[HSE06] orthorhombic vanadium(IV) oxide (space group Pnma): total magnetic moment per atom = 0.3 μB per atom